Simulation summary

Formula & Symmetry & System & Theory & Remark & Result \\
\hline
Zn₂GaPN₄ & I-4, no. 82 & - & DFT-PBEsol & - & elastic Debye temperature 649.7 K \\
Mg₂PbS₃ & P-3m1, no. 164 & (11-20) surface plane, slab thickness = 7.6 Å & r2SCAN+D3(BJ) & - & electron affinity 3.07 eV \\
Ga₆AlAs₇ & R3, no. 146 & neutral Ga-on-As antisite defect (site 3 of 3), vs. pure elements, 42 atoms/cell & DFT-PBEsol & doubtful & formation energy 2.11 eV \\
B2 VRu & Pm-3m & K substituting for V, 1 in 16 & MS-B86bl & - & substitution energy 5.90 eV \\
MgSnZn₂O₄ & Cm, no. 8 & (010) surface plane, slab thickness = 8.4 Å & HSE12 & doubtful: it includes the strain energy of another functional's geometry & surface energy 0.45 J/m2 \\
Ru2PtGa4 & I4/mmm & - & DFT (LDA) & - & density of states within about 0.4 eV of the Fermi level 0.430 states/eV per atom \\
HgZn₃Te₄ & Pm, no. 6 & neutral Te vacancy (site 3 of 4), 32-atom simulation cell & DFT-HSE06 & - & theoretical widest gap near the Fermi level 1.645 eV; theoretical gap between filled and empty levels 1.645 eV \\
MgZrN₂ & - & film with its surfaces parallel to the (001) planes, t_film ≈ 11 Å, surface ∥ parent {11-20}_hex, Cu replacing the outermost Mg & SCAN+rVV10 & - & theoretical band gap 0.00 eV \\
PtTaNbTe₆ & Cm, no. 8 & - & BEEF-vdW & - & formation energy -0.34 eV/atom \\
La₃ZnN & R-3c, no. 167 & - & DFT-PBEsol & - & volume 24.7 Å³/atom \\
RhTeCl & - & neutral Cl-on-Te antisite defect in a sheet, 36-atom simulation cell & HISS & doubtful & theoretical widest gap near the Fermi level 1.304 eV \\
tau-MnAl & - & Mg substitutional on Mn, 1/16 substitution & DFT-r2SCAN & - & density of states within about 0.4 eV of the Fermi level 0.529 states/eV per atom; spin polarisation near the Fermi level -34.03 %; net spin moment of the cell 41.15 μB; largest spin moment on one atom 3.095 μB \\
LiFeSiO4 & Pc & neutral O vacancy (site 2 of 4), 28-atom cell, from the pure elements & r2SCAN+rVV10 & doubtful: it includes the strain energy of another functional's geometry & formation energy 5.46 eV \\
Fe₃Co₂Ni₃ & P4mm, no. 99 & (110) surface plane, slab thickness = 5.2 Å & DFT-HSE06 & - & magnetic moment 1.98 μB/atom \\
Sc₂TiZn₃ & P4/mmm, no. 123 & (110) surface plane, slab thickness = 6.9 Å & DFT-HSE06 & - & density of states within about 0.2 eV of the Fermi level 0.735 states/eV per atom \\
Sn₃SbBi₃ & P-1, no. 2 & - & BEEF-vdW & - & density of states within about 0.4 eV of the Fermi level 0.538 states/eV per atom \\